DFT results

HSE06@PBE gives a neutral native O interstitial (Oᵢ) in Al₄SiO₈ [C2/m, monoclinic] (26-atom simulation cell) a theoretical largest energy gap near the Fermi level of 6.404 eV and a theoretical HOMO-LUMO gap of 6.404 eV. Experimentally, undoped Al4SiO8 (mullite, Pbam) has a band gap of 7.7 eV (single crystal, electron energy loss).
AM05 gives TaP₄ [P4/mmm, tetragonal] a cell volume per atom of 16.3 A^3/atom.
DFT-LDA gives the (11-20) surface of Ni4InSb [P-6m2] (4.2 Å film) a mean density of states in a window of roughly ±0.2 eV centred on EF of 1.067 states/eV per atom.
DFT (PBEsol) gives Lu replacing Ce (Lu_Ce) in CeMo₂CSi₂ [Cmmm, orthorhombic] (at a (110) biaxial strain of +1% (ordered structure's axes), site fraction 1/4) a mean density of states in a window of roughly ±0.4 eV centred on EF of 0.884 states/eV per atom.